Computed values

With r²SCAN+rVV10, we obtain for tetragonal (P42/nmc) HfO2 with Mg on 6.25% of the cation sites and Mo on 6.25% of the cation sites (stress-free, one quasi-random Hf28Mg2Mo2O64 cell) (remark: not checked against measurements; the tetragonal cell is distorted, and is tetragonal only on average) a Hill bulk modulus of 212 GPa and a Hill shear modulus of 67 GPa.
With r²SCAN+rVV10, we obtain for polar orthorhombic (Pca21) ZrO2 with Ga on 9.38% of the cation sites and V on 9.38% of the cation sites (σ = 0, single SQS configuration, Zr26Ga3V3O64) (remark: not checked against measurements; the polar phase is strongly distorted) a Hill bulk modulus of 172 GPa and a Hill shear modulus of 73 GPa.
Calculations on polar orthorhombic (Pca21) Hf0.5Zr0.5O2 with Li on 6.25% of the cation sites and compensating vacancies on 4.69% of the O sites (σ = 0, single SQS configuration, Hf15Zr15Li2O61) with r²SCAN (remark: not checked against measurements; the polar phase is strongly distorted) yield a Hill bulk modulus of 187 GPa and a Hill shear modulus of 83 GPa.